DFT results

Compound	Space group	Functional	Result
cubic Na₃Ga₃Te₂O₁₂	Ia-3d, No. 230	an independent-particle absorption spectrum (r2SCAN, shifted to HSE06's gap)	static birefringence Δn (IPA) 0.000; difference in optical absorption threshold between polarizations 0.00 eV; n(0) (IPA) 1.79; ion-clamped dielectric constant within the independent-particle approximation (IPA) 3.20; linear absorption coefficient at a wavelength of 589 nm 0.00 per μm; refractive-index anisotropy Δn at 589 nm (when below the direct energy gap) 0.000
orthorhombic InGa₂AlO₆	Pna2₁, No. 33	r2SCAN with independent particles and HSE06's gap, at long wavelengths	static birefringence Δn (IPA) 0.007; n(0) (IPA) 1.85
yttrium francisite (YCu₃O₂(SeO₃)₂Cl)	-	r2SCAN+U with independent particles and r2SCAN+U's gap, at long wavelengths	static birefringence Δn (IPA) 0.066; n(0) (IPA) 2.07
orthorhombic Mg₂ZnTe₃	Cmc2₁, No. 36	r2SCAN with independent particles and HSE06's gap, at long wavelengths	static birefringence Δn (IPA) 0.021; n(0) (IPA) 2.41